Simulation summary

Task: estimate the HSE06 result for BaSr3O8 (Fmmm).
Answer: mean distance from Ba to its 8 nearest neighbours 2.693 Å

Q: What does HSE06 give for BaSrMgSi2O7 (P21)?
A: The mean distance from Ba to its 8 nearest neighbours is 2.791 Å and the mean distance from Sr to its 8 nearest neighbours is 2.682 Å.

Q: What does PBEsol give for BaCaRu₂O₆ (Pmn2₁, No. 31)?
A: The mean distance from Ba to its 8 nearest neighbours is 2.684 Å.